crystal; symmetry; method; bulk modulus [GPa]
Nb₃Al₂; P4/mbm; DFT-r2SCAN; 165